Simulation summary

hydroxylated α-Al₂O₃(0001) slab carrying 15.3 bridging OH groups per square nanometer of surface, C atom (in a molecule with no bond to the surface; bonded to 2 H, N and C; one of 8 alike) of intact adsorbed Hf(NEt2)4, 0.73 nm⁻² coverage; r2SCAN ΔSCF on r2SCAN+rVV10 geometries (remark: not checked against measurements); core-level C 1s binding-energy shift (relative to C bonded to 2 H, N and C in gaseous Hf(NEt2)4, a mean over 8 such atoms): -0.74 eV; initial-state part of the C 1s shift (relative to C bonded to 2 H, N and C in gaseous Hf(NEt2)4, a mean over 8 such atoms): 0.02 eV; final-state (screening) part of the C 1s shift (relative to C bonded to 2 H, N and C in gaseous Hf(NEt2)4, a mean over 8 such atoms): -0.76 eV
amorphous SiO2 with 4.1 OH per nm², C atom (in C7H20NSi, which has no bond to the surface; bonded to 3 H and Si; one of 3 alike) of reacted SiMe3(NEt2) (turned into C7H20NSi (with H from the slab, with no bond to the surface)), coverage 0.69 per nm²; r2SCAN ΔSCF on r2SCAN+rVV10 geometries (remark: not checked against measurements; one small patch, and a learned potential made the glass; the surface is metastable, as it has a lower form; other products may be lower); core-level C 1s binding-energy shift (relative to C bonded to 3 H and Si in gaseous SiMe3(NEt2)): 0.47 eV
clean Mo(110) surface, C atom (bonded to H and 2 C, and to Mo of the surface; C-C 1.43 to 1.47 Å, C-surface Mo 2.49 Å; one of 3 alike) of intact adsorbed SiPh(OMe)3, 0.65 nm⁻² coverage; PBEsol ΔSCF on r2SCAN+rVV10 geometries (remark: not checked against measurements); core-level C 1s binding-energy shift (relative to C bonded to H and 2 C in gaseous SiPh(OMe)3, a mean over 3 such atoms, after adding the adsorbate-free surface's work function): -0.69 eV
baddeleyite-type HfO₂, C(O)-Y(Hf) complex, charge +3, on the O site with 3 Hf at 2.04 to 2.14 Å, atom: C with 2 O at 1.29 to 1.30 Å, 1 Hf at 2.27 Å and 1 Y at 2.70 Å, part of the defect; HSE06 ΔSCF on r2SCAN geometries (remark: such values missed their lab check); core-level C 1s binding-energy shift (relative to interstitial C at charge +4): -3.05 eV
(0001) face of beta-Si₃N₄ bearing 6.0 NH₂ and 6.0 NH species per square nanometre, C atom (in a molecule with no bond to the surface; bonded to H, 2 C and Ru; one of 5 alike) of intact adsorbed (2,4-dimethylpentadienyl)(ethylcyclopentadienyl)ruthenium, 0.67 nm⁻² coverage; PBEsol ΔSCF on r2SCAN+rVV10 geometries (remark: not checked against measurements); core-level C 1s binding-energy shift (relative to C bonded to H, 2 C and Ru in gaseous Ru(EtCp)(dmpd), a mean over 5 such atoms): -0.60 eV
bare W(110), C atom (bonded to H, 2 C and Ru, and to W of the surface) of intact adsorbed (2,4-dimethylpentadienyl)(ethylcyclopentadienyl)ruthenium, coverage 0.88 per nm²; RPBE ΔSCF on r2SCAN+rVV10 geometries (remark: not checked against measurements; partly dissociated, with a bond stretched by over 18%); core-level C 1s binding-energy shift (relative to C bonded to H, 2 C and Ru in gaseous Ru(EtCp)(dmpd), 1.43, 1.43 and 2.19 Å from its heavy neighbours, after adding the adsorbate-free surface's work function): -0.27 eV
bare Ru(0001), C atom (bonded to 2 H, N and C; one of 6 alike) of intact adsorbed Ta(NtBu)(NEt2)3, coverage 0.63 per nm²; r2SCAN ΔSCF on r2SCAN+rVV10 geometries (remark: not checked against measurements); core-level C 1s binding-energy shift (relative to C bonded to 2 H, N and C in gaseous Ta(NtBu)(NEt2)3, a mean over 6 such atoms, after adding the adsorbate-free surface's work function): -0.25 eV; initial-state part of the C 1s shift (relative to C bonded to 2 H, N and C in gaseous Ta(NtBu)(NEt2)3, a mean over 6 such atoms, after adding the adsorbate-free surface's work function): 1.62 eV; final-state (screening) part of the C 1s shift (relative to C bonded to 2 H, N and C in gaseous Ta(NtBu)(NEt2)3, a mean over 6 such atoms, after adding the adsorbate-free surface's work function): -1.87 eV
bare (101̄0) face of GaN, C atom (in CH3Al; bonded to 3 H and Al) of reacted AlMe3 (split into CH3Al (on Ga and N) and 2 × CH3 (on Ga)), 1.01 nm⁻² coverage; HSE06 ΔSCF on r2SCAN+rVV10 geometries (remark: not checked against measurements; other products may be lower); core-level C 1s binding-energy shift (relative to C bonded to 3 H and Al in gaseous AlMe3): -0.26 eV
AlN(0001) with 3/4 ML of F (1 ML = one per top-layer Al atom), C atom (bonded to 2 O and C) of intact adsorbed acetic acid, 1.00 nm⁻² coverage; HSE06 ΔSCF on r2SCAN+rVV10 geometries (remark: not checked against measurements; the slab has an unscreened polarization field; a bond of the surface opens; less sure, as electrons probably drifted into a level that the hole pulls down); core-level C 1s binding-energy shift (relative to C bonded to 2 O and C in gaseous AcOH): 1.61 eV
(1̄11)-oriented monoclinic ZrO₂ after surface hydroxylation (4.5 × 10¹⁴ OH/cm² in bridging sites), C atom (bonded to 3 H and N; one of 8 alike) of intact adsorbed Sn(NMe2)4, 0.75 nm⁻² coverage; PBEsol ΔSCF on r2SCAN+rVV10 geometries (remark: not checked against measurements; a bond of the surface opens); core-level C 1s binding-energy shift (relative to C bonded to 3 H and N in gaseous Sn(NMe2)4): -1.21 eV
bare (111) face of Cu₂O, C atom (bonded to 3 F and C; one of 2 alike) of intact adsorbed hexafluoroacetylacetone (enol), 0.81 nm⁻² coverage; PBEsol ΔSCF on r2SCAN+rVV10 geometries (remark: not checked against measurements; another termination may be more stable; the surface is metastable, as it has a lower form; includes a rearrangement of the slab; at best metastable, as a reacted form is lower; less sure, as electrons probably drifted into a level that the hole pulls down); core-level C 1s binding-energy shift (relative to C bonded to 3 F and C in gaseous Hhfac, a mean over 2 such atoms): -2.08 eV
SiO₂ on (11̄00) 4H-SiC, C atom (bonded to 1 C at 1.29 Å and 2 Si at 1.84 to 1.86 Å; bonded to the added C; 0.7 Å into the amorphous SiO2 from the interface) at interstitial C (charge +2; 1.6 Å into the amorphous SiO2 from the interface) in a stack; r2SCAN ΔSCF on HSE06 geometries (remark: atoms' shifts narrowly missed their lab check; one small model of the interface; includes a wider rearrangement of the stack; atoms move off their sites); core-level C 1s binding-energy shift (relative to the same atom without the defect): 0.16 eV
(111)-oriented bixbyite In₂O₃ with a bare surface, C atom (bonded to 3 H and C) of intact adsorbed EtOH, 0.56 nm⁻² coverage; PBEsol ΔSCF on r2SCAN+rVV10 geometries (remark: not checked against measurements); core-level C 1s binding-energy shift (relative to C bonded to 3 H and C in gaseous EtOH): -0.30 eV
bare C54-phase TiSi₂(001), C atom (bonded to H, C and 2 Co, and to Ti of the surface) of intact adsorbed dicobalt hexacarbonyl tert-butylacetylene, 0.64 nm⁻² coverage; PBEsol ΔSCF on r2SCAN+rVV10 geometries (remark: not checked against measurements; the thin slab distorts; the surface is metastable, as it has a lower form; partly dissociated, with a bond stretched by over 18%); core-level C 1s binding-energy shift (relative to C bonded to H, C and 2 Co in gaseous CCTBA, after adding the adsorbate-free surface's work function): -2.79 eV
Si(100)-(2×1), with one OH and one H on each dimer, and every OH on the same side of the row, C atom (in a molecule with no bond to the surface; bonded to H and 2 N; C-N 1.32 to 1.35 Å) of intact adsorbed 1,2,4-triazole, coverage 0.85 per nm²; PBEsol ΔSCF on r2SCAN+rVV10 geometries (remark: not checked against measurements; the surface is metastable, as it has a lower form); core-level C 1s binding-energy shift (relative to C bonded to H and 2 N in gaseous triazole, 1.32 and 1.36 Å from its heavy neighbours): -1.15 eV
clean Al(111) surface, C atom (bonded to 3 H and Al; one of 2 alike) of intact adsorbed AlMe2(OiPr), 0.91 nm⁻² coverage; RPBE ΔSCF on r2SCAN+rVV10 geometries (remark: not checked against measurements); core-level C 1s binding-energy shift (relative to C bonded to 3 H and Al in gaseous AlMe2(OiPr), after adding the adsorbate-free surface's work function): -2.05 eV
germanium (100) surface (2×1) whose dimers each carry one hydrogen atom and one OH group, with all the groups on the same side of the row, C atom (in C2H6In; bonded to 3 H and In; one of 2 alike) of the adsorbed product of the step O-H* + InMe3 → O-InMe2* + CH4, 0.78 nm⁻² coverage; r2SCAN ΔSCF on r2SCAN+rVV10 geometries (remark: not checked against measurements; the product may have lower forms); core-level C 1s binding-energy shift (relative to C bonded to 3 H and In in gaseous InMe3): -0.96 eV; initial-state part of the C 1s shift (relative to C bonded to 3 H and In in gaseous InMe3): 0.37 eV; final-state (screening) part of the C 1s shift (relative to C bonded to 3 H and In in gaseous InMe3): -1.33 eV
gaseous 1,1-dimethylhydrazine (Me2NNH2), C atom (bonded to 3 H and N; one of 2 alike), free molecule; all-electron r2SCAN ΔSCF on r2SCAN+rVV10 geometries; core-level C 1s binding-energy shift (relative to C bonded to 4 H in gaseous CH4): 0.41 eV
fully NH-covered TiN(111), with NH on the N sites that continue the bulk lattice, C atom (in C4H13N2Si; bonded to 3 H and N; one of 4 alike) of the adsorbed product of the step N-H* + SiH(NMe2)3 → N-SiH(NMe2)2* + HNMe2, 1.08 nm⁻² coverage; r2SCAN ΔSCF on r2SCAN+rVV10 geometries (remark: not checked against measurements; an idealized termination; the product may have lower forms; the hole is probably overscreened in this small cell); core-level C 1s binding-energy shift (relative to C bonded to 3 H and N in gaseous SiH(NMe2)3, after adding the adsorbate-free surface's work function): -1.69 eV; final-state (screening) part of the C 1s shift (relative to C bonded to 3 H and N in gaseous SiH(NMe2)3, after adding the adsorbate-free surface's work function): -1.46 eV
bare CoSi₂(111) slab whose topmost trilayer is Si–Co–Si, C atom (bonded to H, 2 C and Ni; one of 6 alike) of intact adsorbed NiCp2, 0.91 nm⁻² coverage; RPBE ΔSCF on r2SCAN+rVV10 geometries (remark: not checked against measurements; partly dissociated, with a bond stretched by over 18%); core-level C 1s binding-energy shift (relative to C bonded to 4 H in gaseous CH4, after adding the adsorbate-free surface's work function): -1.50 eV
clean Cu(111) surface, C atom (bonded to 3 H and C; 2.8 Å above the adsorbate-free surface's top heavy atom) of intact adsorbed dicobalt hexacarbonyl tert-butylacetylene, 0.67 nm⁻² coverage; PBEsol ΔSCF on r2SCAN+rVV10 geometries (remark: not checked against measurements; partly dissociated, with a bond stretched by over 18%); core-level C 1s binding-energy shift (relative to C bonded to 3 H and C in gaseous CCTBA, after adding the adsorbate-free surface's work function): -1.69 eV
4H-SiC slab with a bare (112̄0) face, C atom (bonded to H and 2 C, and to C of the surface) of intact adsorbed aniline, 0.93 nm⁻² coverage; HSE06 ΔSCF on r2SCAN+rVV10 geometries (remark: not checked against measurements); core-level C 1s binding-energy shift (relative to C bonded to H and 2 C in gaseous aniline, 1.39 and 1.39 Å from its heavy neighbours): 0.66 eV
bare (110) face of In₀.₅Ga₀.₅As, C atom (bonded to O, and to Ga of the surface) of intact adsorbed CO, 0.69 nm⁻² coverage; r2SCAN ΔSCF on r2SCAN+rVV10 geometries (remark: not checked against measurements; the alloy is an ordered stand-in; less sure, as electrons probably drifted into a level that the hole pulls down); core-level C 1s binding-energy shift (relative to C bonded to O in gaseous CO): -4.20 eV; final-state (screening) part of the C 1s shift (relative to C bonded to O in gaseous CO): -5.65 eV
a-InGaZnO₄ functionalized with OH at 6.9 groups/nm², C atom (in C6H16HfN2; bonded to 2 H, N and C; one of 2 alike) of the adsorbed product of the step O-H* + O-Hf(NEtMe)3* → (O)2Hf(NEtMe)2* + HNEtMe (earlier: Hf(NEtMe)4 binds at O-H and loses NEtMe as HNEtMe), 0.86 nm⁻² coverage; PBEsol ΔSCF on r2SCAN+rVV10 geometries (remark: not checked against measurements; one small patch, and a learned potential made the glass; the surface is metastable, as it has a lower form; the product may have lower forms); core-level C 1s binding-energy shift (relative to C bonded to 2 H, N and C in gaseous Hf(NEtMe)4): -0.33 eV